DFT results

Compound	Symmetry	System	Theory	Remark	Result
tetragonal Y₂Sc₃Ga₂N₇	I4mm	-	MACE-MPA-0 (machine-learned potential)	-	min. optical phonon freq. at Γ (imag. as negative) -223.7 cm⁻¹
tetragonal TaTi₅Pt₂	P4̄m2	-	r2SCAN meta-GGA	-	min. optical phonon freq. at Γ (imag. as negative) 112.9 cm⁻¹
W2VCo2Si4	P3m1	-	PET-OMat-S (machine-learned potential)	-	min. optical phonon freq. at Γ (imag. as negative) -38.11 cm⁻¹
Zr2WC2	P4/mbm	-	PET-MAD-S 1.6 (machine-learned potential)	-	min. optical phonon freq. at Γ (imag. as negative) 109.5 cm⁻¹
orthorhombic CoNi₇B₄	Cmm2	-	PET-OMat-S (machine-learned potential)	-	min. optical phonon freq. at Γ (imag. as negative) 115.6 cm⁻¹
trigonal Cr₄Cd₂CAs	P3̄m1	-	GGA-PBEsol	not the ground state; doubtful	min. optical phonon freq. at Γ (imag. as negative) 58.54 cm⁻¹
tetragonal La₂In₂Ge₂O	I4/mmm	-	SevenNet-0 (machine-learned potential)	-	min. optical phonon freq. at Γ (imag. as negative) 15.85 cm⁻¹
tetragonal HfAlGa₂	P4/mmm	-	GGA-PBEsol	-	min. optical phonon freq. at Γ (imag. as negative) 111.6 cm⁻¹
In2O6BrCl	R3m	-	GGA-PBEsol	-	min. optical phonon freq. at Γ (imag. as negative) 26.85 cm⁻¹; relative permittivity εr (electronic contribution, averaged over directions) 4.005; directionally averaged long-wavelength refractive index 2.001; Δn (ne − no) -0.197
orthorhombic Al₅P₂AsSb₂	Imm2	-	GGA-PBEsol	-	min. optical phonon freq. at Γ (imag. as negative) 54.25 cm⁻¹
AgAuAl2S4	P2221	-	PET-OMat-S+D3(BJ) (machine-learned potential)	-	min. optical phonon freq. at Γ (imag. as negative) -29.92 cm⁻¹
2H-CuGaO₂	-	+1% uniaxial strain along [0001]	GGA-PBEsol	-	min. optical phonon freq. at Γ (imag. as negative) 57.55 cm⁻¹; relative permittivity εr (electronic contribution, averaged over directions) 5.974; directionally averaged long-wavelength refractive index 2.444